First-principles data

| compound | symmetry | method | volume [Å³/atom] |
|---|---|---|---|
| Ca(OH)I | C2/m | r²SCAN+rVV10 | 20.6 |
| YAu3Al2 | Cmmm | r²SCAN | 18.8 |
| CuU$_{2}$Sb$_{4}$ | P$\bar{4}$m2 | r²SCAN | 25.7 |
| SnAu$_{11}$Sr | C2/m | r²SCAN | 19.9 |
| SnSiP$_{3}$ | Pnma | r²SCAN | 21.3 |
| UScMg$_{2}$O$_{6}$ | R3 | r²SCAN+U | 11.9 |
| Cu$_{2}$Ir$_{3}$Y | P6/mmm | r²SCAN | 16.1 |
| ScAm3O6 | R-3 | r²SCAN | 15.3 |
| Pd2PtSn8 | P-1 | r²SCAN | 24.8 |
| AuPb$_{5}$Cl$_{12}$ | C2/m | r²SCAN+rVV10 | 29.5 |
| Hf$_{3}$AgCa$_{3}$F$_{20}$ | P6$_{3}$/m | r²SCAN | 15.2 |
| Ti$_{5}$Ca$_{3}$O$_{12}$ | C2/c | r²SCAN+U | 12.5 |
| Au$_{9}$Ag$_{2}$La$_{3}$ | Immm | r²SCAN | 22.0 |
| SrBa$_{2}$SbN | P4/mmm | r²SCAN+rVV10 | 31.2 |
| SrBa$_{5}$ | Cmmm | r²SCAN | 64.8 |
| CsCaHgBr5 | C2/c | r²SCAN+rVV10 | 36.9 |